Formula; Space group; Functional; Result
Ac2NiRhO6; P21/c; r²SCAN+U; "largest spin moment within a sphere 1.65 μB; best other order less best altermagnet -15 meV per magnetic atom"
Cs2CoCrSe4; Fddd; r²SCAN+rVV10; largest spin moment within a sphere 2.28 μB
FeSbAs; P21/c, #14; DFT (r2SCAN); "largest spin moment within a sphere 1.98 μB; best other order less best altermagnet -18 meV per magnetic atom"
Gd2Pd2In; P4/mbm; DFT (r2SCAN); "largest spin moment within a sphere 7.07 μB; best other order less best altermagnet -8.9 meV per magnetic atom"
Ag3BrF5; C2/m; DFT (r2SCAN); largest spin moment within a sphere 0.44 μB
KGdZnS3; Cmcm, #63; r²SCAN+rVV10; "largest spin moment within a sphere 6.96 μB; best other order less best altermagnet -1.5 meV per magnetic atom"
KCuGaF6; Pnma, #62; r²SCAN+U; "largest spin moment within a sphere 0.81 μB; best other order less best altermagnet 0.0 meV per magnetic atom"
VPd6Sn; P4/mmm; DFT (r2SCAN); largest spin moment within a sphere 1.70 μB
Cs2NpAt6; Fm-3m, #225; r²SCAN+rVV10; largest spin moment within a sphere 3.25 μB
CrHfNbO6; P42nm; r²SCAN+U; "largest spin moment within a sphere 2.44 μB; best other order less best altermagnet -0.9 meV per magnetic atom"
Sr4MnRuO8; P4/mmm; r²SCAN+U; largest spin moment within a sphere 2.83 μB
Co3CuAl4; P4/mmm, #123; DFT (r2SCAN); largest spin moment within a sphere 0.68 μB
CaY3Co; Pm-3m, #221; DFT (r2SCAN); largest spin moment within a sphere 0.62 μB
Ca2FeIrO6; P21/c; r²SCAN+U; "largest spin moment within a sphere 3.91 μB; best other order less best altermagnet -20 meV per magnetic atom"
Na2Li3CoO4; Pnnm, #58; r²SCAN+U; "largest spin moment within a sphere 2.78 μB; best other order less best altermagnet -3.2 meV per magnetic atom"
La2Co2In2C; C2/m; DFT (r2SCAN); largest spin moment within a sphere 0.58 μB
ZnCoF4; C2/c; r²SCAN+U; "largest spin moment within a sphere 2.64 μB; best other order less best altermagnet -0.2 meV per magnetic atom"
CsKCo2Br6; C2/c, #15; r²SCAN+U+rVV10; "largest spin moment within a sphere 2.59 μB; mean spin splitting in the top 1 eV of filled states 0.018 eV; mean spin splitting in the bottom 1 eV of empty states 0.007 eV"
YCoB4; Pbam, #55; DFT (r2SCAN); "largest spin moment within a sphere 0.94 μB; best other order less best altermagnet -38 meV per magnetic atom"
Ba2HTeO6; P1, #1; DFT (r2SCAN); largest spin moment within a sphere 0.46 μB
CH6MnN10; P21/c, #14; r²SCAN+rVV10; "largest spin moment within a sphere 4.03 μB; mean spin splitting in the top 1 eV of filled states 0.009 eV; mean spin splitting in the bottom 1 eV of empty states 0.020 eV; best other order less best altermagnet 12 meV per magnetic atom"
NiPdO3; R-3, #148; r²SCAN+U; largest spin moment within a sphere 1.65 μB
K2Ni2ZrS4; P-1; DFT (r2SCAN); largest spin moment within a sphere 0.82 μB
Pt2MnAl; I4/mmm, #139; DFT (r2SCAN); largest spin moment within a sphere 4.02 μB